Computed values

The 13 O atoms (those within 4 Å of the defect) at an O vacancy (charge +2; the missing O was bonded to 4 Zn; nearest metals Zn at 2.1 Å, Zn at 2.4 Å, Zn at 2.5 Å, Zn at 3.1 Å and Zn at 3.2 Å) in amorphous In-Zn oxide (In:Zn = 1:5) was studied in r2SCAN meta-GGA (remark: not checked against measurements; a learned potential made the glass; includes a lasting rearrangement of the glass; without the cell's charged background, about 0.2 eV higher per unit of positive charge), where its mean initial-state O 1s binding-energy shift (relative to the same atoms without the defect) equals 0.16 eV. The 10 O atoms (those within 4 Å of the defect) at an O vacancy (charge 0; the missing O was bonded to 2 Ga and 1 Zn; nearest metals Ga at 1.3 Å, Ga at 1.5 Å, Zn at 2.6 Å, Zn at 3.1 Å and Zn at 3.1 Å) in a-GaZnO (Ga:Zn = 1:5) was studied in r2SCAN meta-GGA (remark: not checked against measurements; a learned potential made the glass), where its mean initial-state O 1s binding-energy shift (relative to the same atoms without the defect) equals -0.08 eV. Within r2SCAN meta-GGA, the 12 non-hydroxyl O atoms (those within 4 Å of the defect) at interstitial H (charge -1; as a hydroxyl; nearest metals In at 2.6 Å, In at 2.6 Å, In at 3.0 Å, In at 3.0 Å and Ga at 3.2 Å) in a-InGaO (In:Ga = 3:1) (remark: not checked against measurements; a learned potential made the glass; it may ionize in a larger cell; metals trap two of the electrons, and in HSE06 such forms are almost never as stable as charge +1; includes a lasting rearrangement of the glass; without the cell's charged background, about 0.2 eV higher per unit of positive charge) is found to have a mean initial-state O 1s binding-energy shift (relative to the same atoms without the defect) of 0.00 eV. Within r2SCAN meta-GGA, the 12 non-hydroxyl O atoms (those within 4 Å of the defect) at interstitial H (charge -1; as a hydroxyl; nearest metals Ga at 2.3 Å, In at 2.6 Å, In at 2.7 Å, Ga at 2.7 Å and Ga at 2.7 Å) in a-InGaO (In:Ga = 1:1) (remark: not checked against measurements; a learned potential made the glass; metals trap two of the electrons, and in HSE06 such forms are almost never as stable as charge +1; includes a lasting rearrangement of the glass; without the cell's charged background, about 0.2 eV higher per unit of positive charge) is found to have a mean initial-state O 1s binding-energy shift (relative to the same atoms without the defect) of 0.02 eV. The 102 O atoms in amorphous phase of In-Ga-Zn-O with 2:3:1 cation stoichiometry (quenched structure 4, no defects) was studied in r2SCAN meta-GGA (remark: not checked against measurements; a learned potential made the glass), where its mean initial-state O 1s binding-energy shift (of the 3 bonded to 2 In and 1 Zn, relative to the mean of all) equals -0.23 eV, its mean initial-state O 1s binding-energy shift (of the 3 bonded to 3 In and 1 Ga, relative to the mean of all) equals -0.20 eV, its mean initial-state O 1s binding-energy shift (of the 3 bonded to 3 In and 1 Zn, relative to the mean of all) equals 0.18 eV, its mean initial-state O 1s binding-energy shift (of the 22 bonded to 1 In and 2 Ga, relative to the mean of all) equals 0.04 eV, its mean initial-state O 1s binding-energy shift (of the 4 bonded to 1 In, 2 Ga and 1 Zn, relative to the mean of all) equals 0.37 eV and its mean initial-state O 1s binding-energy shift (of the 6 bonded to 1 In, 1 Ga and 1 Zn, relative to the mean of all) equals -0.25 eV. Within r2SCAN meta-GGA, the 10 O atoms (those within 4 Å of the defect) at an O vacancy (charge 0; the missing O was bonded to 1 Ga and 3 Zn; nearest metals Zn at 1.6 Å, Ga at 1.7 Å, Zn at 2.3 Å, Zn at 2.5 Å and In at 3.2 Å) in amorphous phase of In-Ga-Zn-O with 3:2:1 cation stoichiometry (remark: not checked against measurements; a learned potential made the glass) is found to have a mean initial-state O 1s binding-energy shift (relative to the same atoms without the defect) of 0.06 eV. The 16 O atoms (those within 4 Å of the defect) at an O vacancy holding one H (charge -1; as H on metal; the missing O was bonded to 3 In; nearest metals In at 1.7 Å, In at 1.9 Å, In at 2.3 Å, Zn at 3.0 Å and In at 3.8 Å) in a-InZnO (In:Zn = 5:1) was studied in r2SCAN meta-GGA (remark: not checked against measurements; a learned potential made the glass; it may ionize in a larger cell; metals trap two of the electrons, and in HSE06 such forms are almost never as stable as charge +1; without the cell's charged background, about 0.2 eV higher per unit of positive charge), where its mean initial-state O 1s binding-energy shift (relative to the same atoms without the defect) equals -0.12 eV. The 11 O atoms (those within 4 Å of the defect) at an O vacancy (charge +2; the missing O was bonded to 2 Ga and 1 Zn; nearest metals Ga at 1.6 Å, Ga at 2.0 Å, Zn at 2.4 Å, Ga at 3.3 Å and Zn at 3.3 Å) in amorphous phase of In-Ga-Zn-O with 1:3:6 cation stoichiometry was studied in r2SCAN meta-GGA (remark: not checked against measurements; a learned potential made the glass; includes a lasting rearrangement of the glass; without the cell's charged background, about 0.2 eV higher per unit of positive charge), where its mean initial-state O 1s binding-energy shift (relative to the same atoms without the defect) equals 0.39 eV. Within r2SCAN meta-GGA, the 13 O atoms (those within 4 Å of the defect) at interstitial H (charge -1; as H on metal; nearest metals Zn at 1.7 Å, Ga at 1.7 Å, Zn at 2.8 Å, Ga at 3.1 Å and Ga at 3.1 Å) in a-GaZnO (Ga:Zn = 5:1) (remark: not checked against measurements; a learned potential made the glass; usually not the lowest form at this charge; without the cell's charged background, about 0.2 eV higher per unit of positive charge) is found to have a mean initial-state O 1s binding-energy shift (relative to the same atoms without the defect) of -0.21 eV. Within r2SCAN meta-GGA, the 13 non-hydroxyl O atoms (those within 4 Å of the defect) at interstitial H (charge +1; as a hydroxyl; nearest metals Zn at 2.4 Å, Ga at 2.5 Å, Ga at 2.5 Å, In at 2.7 Å and In at 2.8 Å) in amorphous phase of In-Ga-Zn-O with 1:4:1 cation stoichiometry (remark: not checked against measurements; a learned potential made the glass; without the cell's charged background, about 0.2 eV higher per unit of positive charge) is found to have a mean initial-state O 1s binding-energy shift (relative to the same atoms without the defect) of 0.17 eV. Within r2SCAN meta-GGA, the 10 non-hydroxyl O atoms (those within 4 Å of the defect) at interstitial H (charge -1; as a hydroxyl; nearest metals Zn at 2.2 Å, In at 2.5 Å, Zn at 2.5 Å, Zn at 2.6 Å and Zn at 2.7 Å) in a-InZnO (In:Zn = 1:2) (remark: not checked against measurements; a learned potential made the glass; it may ionize in a larger cell; metals trap two of the electrons, and in HSE06 such forms are almost never as stable as charge +1; includes a lasting rearrangement of the glass; without the cell's charged background, about 0.2 eV higher per unit of positive charge) is found to have a mean initial-state O 1s binding-energy shift (relative to the same atoms without the defect) of -0.20 eV. Within r2SCAN meta-GGA, the 22 O atoms (those within 4 Å of the defect) at an O vacancy with one H 3.6 Å away (charge -1; as H on metal; the missing O was bonded to 2 In and 1 Zn; the metals nearest to the vacant site are In at 1.6 Å, In at 2.1 Å, In at 2.2 Å, Zn at 2.6 Å and Zn at 3.1 Å) in amorphous In-Ga-Zn oxide (In:Ga:Zn = 3:1:1) (remark: not checked against measurements; a learned potential made the glass; it may ionize in a larger cell; metals trap two of the electrons, and in HSE06 such forms are almost never as stable as charge +1; without the cell's charged background, about 0.2 eV higher per unit of positive charge) is found to have a mean initial-state O 1s binding-energy shift (relative to the same atoms without the defect) of 0.07 eV. The 13 O atoms (those within 4 Å of the defect) at an O vacancy (charge +2; the missing O was bonded to 1 In and 3 Zn; nearest metals In at 1.9 Å, Zn at 2.2 Å, Zn at 2.6 Å, Zn at 3.0 Å and Zn at 3.3 Å) in amorphous In-Zn oxide (In:Zn = 1:1) was studied in r2SCAN meta-GGA (remark: not checked against measurements; a learned potential made the glass; includes a lasting rearrangement of the glass; without the cell's charged background, about 0.2 eV higher per unit of positive charge), where its mean initial-state O 1s binding-energy shift (relative to the same atoms without the defect) equals 0.23 eV. Within r2SCAN meta-GGA, the 12 O atoms (those within 4 Å of the defect) at an O vacancy holding one H (charge -1; as H on metal; the missing O was bonded to 3 In and 1 Zn; nearest metals In at 2.0 Å, Zn at 2.4 Å, In at 2.4 Å, In at 2.5 Å and Zn at 2.9 Å) in amorphous phase of In-Ga-Zn-O with 2:1:3 cation stoichiometry (remark: not checked against measurements; a learned potential made the glass; metals trap two of the electrons, and in HSE06 such forms are almost never as stable as charge +1; includes a lasting rearrangement of the glass; without the cell's charged background, about 0.2 eV higher per unit of positive charge) is found to have a mean initial-state O 1s binding-energy shift (relative to the same atoms without the defect) of 0.00 eV. The 16 non-hydroxyl O atoms (those within 4 Å of the defect) at an O vacancy holding two H (charge +2; as one H on metal and a hydroxyl; the missing O was bonded to 2 Ga and 1 Zn; nearest metals Ga at 1.8 Å, Zn at 1.9 Å, Ga at 2.8 Å, Ga at 3.2 Å and In at 3.5 Å) in amorphous phase of In-Ga-Zn-O with 10:1:1 cation stoichiometry was studied in r2SCAN meta-GGA (remark: not checked against measurements; a learned potential made the glass; without the cell's charged background, about 0.2 eV higher per unit of positive charge), where its mean initial-state O 1s binding-energy shift (relative to the same atoms without the defect) equals 0.04 eV. The 11 O atoms (those within 4 Å of the defect) at an O vacancy (charge +2; the missing O was bonded to 2 In and 1 Ga; nearest metals In at 2.3 Å, Ga at 2.6 Å, In at 2.8 Å, Zn at 3.0 Å and In at 3.8 Å) in amorphous phase of In-Ga-Zn-O with 4:1:1 cation stoichiometry was studied in r2SCAN meta-GGA (remark: not checked against measurements; a learned potential made the glass; without the cell's charged background, about 0.2 eV higher per unit of positive charge), where its mean initial-state O 1s binding-energy shift (relative to the same atoms without the defect) equals 0.24 eV. The 11 O atoms (those within 4 Å of the defect) at an O vacancy (charge +2; the missing O was bonded to 2 In, 1 Ga and 1 Zn; nearest metals In at 2.1 Å, Ga at 2.4 Å, In at 2.7 Å, Zn at 2.7 Å and In at 3.5 Å) in amorphous In-Ga-Zn oxide (In:Ga:Zn = 2:1:1) was studied in r2SCAN meta-GGA (remark: not checked against measurements; a learned potential made the glass; without the cell's charged background, about 0.2 eV higher per unit of positive charge), where its mean initial-state O 1s binding-energy shift (relative to the same atoms without the defect) equals 0.13 eV. Within r2SCAN meta-GGA, the 17 O atoms (those within 4 Å of the defect) at an O vacancy holding two H (charge 0; as two H on metals; the missing O was bonded to 4 In; nearest metals In at 1.7 Å, In at 2.4 Å, In at 2.4 Å, In at 2.8 Å and Zn at 3.7 Å) in amorphous In-Zn oxide (In:Zn = 2:1) (remark: not checked against measurements; a learned potential made the glass; includes a lasting rearrangement of the glass) is found to have a mean initial-state O 1s binding-energy shift (relative to the same atoms without the defect) of 0.24 eV. The 14 O atoms (those within 4 Å of the defect) at an O vacancy holding one H (charge -1; as H on metal; the missing O was bonded to 2 Ga and 2 Zn; nearest metals Ga at 1.8 Å, Zn at 2.1 Å, Zn at 2.1 Å, Ga at 2.4 Å and Ga at 3.3 Å) in a-GaZnO (Ga:Zn = 2:1) was studied in r2SCAN meta-GGA (remark: not checked against measurements; a learned potential made the glass; metals trap two of the electrons; includes a lasting rearrangement of the glass; without the cell's charged background, about 0.2 eV higher per unit of positive charge), where its mean initial-state O 1s binding-energy shift (relative to the same atoms without the defect) equals -0.09 eV. Within r2SCAN meta-GGA, the 13 O atoms (those within 4 Å of the defect) at an O vacancy (charge 0; the missing O was bonded to 1 Ga and 2 Zn; nearest metals Ga at 1.5 Å, Zn at 1.5 Å, Zn at 2.1 Å, Ga at 3.2 Å and Zn at 3.4 Å) in a-GaZnO (Ga:Zn = 1:2) (remark: not checked against measurements; a learned potential made the glass) is found to have a mean initial-state O 1s binding-energy shift (relative to the same atoms without the defect) of 0.02 eV.